Simulation summary

[PET-OMat-S+D3(BJ) (machine-learned potential)] Ga2Al5As7 (R3m): volume per atom = 22.8 A^3/atom
[EAM (force field)] NiAu4Cu2 (I4/mmm) (remark: without LO-TO splitting): highest Γ-point phonon frequency = 215 1/cm
[PBEsol] ScLiGa2 (R-3m): elastic stiffness c13 = 53.06 GPa, elastic stiffness c33 = 83.07 GPa, elastic stiffness c44 = 54.68 GPa, Drude plasma energy ħω_p averaged over directions = 4.129 eV, intraband plasma energy for polarisation parallel to the basal plane = 3.868 eV, c-axis Drude plasma frequency = 4.608 eV
[r²SCAN] TaVAl (Imma): resistivity ρ at 300 K = 39.5 μΩ cm
[PET-OMat-S (machine-learned potential)] InB3N4 (P-4m2): volume per atom = 7.9 A^3/atom
[PET-OMAD-S+D3(BJ) (machine-learned potential)] CsYCdBr6 (P312) (remark: doubtful: it relaxed to a cell whose proportions differ from the given one's by over 8%): elastic stiffness c44 = 5.89 GPa, ν (Hill average) = 0.350, v_L (polycrystal) = 2.259 km s⁻¹, polycrystalline shear wave velocity = 1.086 km s⁻¹, elastic-constant Debye temperature T_D = 110.3 K
[EAM (force field)] CoCu3 (C2/m): maximum zone-centre vibrational frequency of the computational cell = 290.6 1/cm
[r²SCAN] TiLiB (Cmcm): mass per unit volume = 2.715 g cm⁻³, average distance from each atom to its closest neighbor = 2.275 angstrom, a = 3.289 angstrom, unit-cell edge length b = 16.37 angstrom, lattice parameter c = 2.982 angstrom, mean bond length between the Li site and its 10 nearest neighbours = 2.908 angstrom
[r2SCAN+SOC] Nb3Ru4Ir (I4/mmm): density of states within about 0.2 eV of the Fermi energy = 0.985 states/eV per atom
[mBJ] LiAl3As2Se2 (P-4m2): harmonic mean of the directional hole effective masses = 0.578 m_e
[HSE06] InGaGe2O7 (Imma): mass per unit volume = 6.698 g cm⁻³, average distance from each atom to its closest neighbor = 1.910 angstrom, a = 6.751 angstrom, unit-cell edge length b = 6.751 angstrom, lattice parameter c = 9.612 angstrom, average distance d_avg from In to the 2 nearest atoms = 2.189 angstrom
[EAM (force field)] AuAgCu (I4mm): volume per atom = 15.4 A^3/atom
[r²SCAN] CsK3Cl4 (Cmmm), +4.5% biaxial strain in the (010) plane: lowest zone-center optical phonon frequency (negative if imaginary) = 41.82 1/cm
[HSE06] TlSnGaF6 (P3): theoretical direct gap E_g,dir = 5.333 eV
[r²SCAN] MgBeZnSe3 (P3m1): volume per atom = 22.0 A^3/atom
[r²SCAN] PtPdNi2Si2 (P4mm): product of resistivity and electron mean free path along the c direction = 35.16 10⁻¹⁶ Ω m²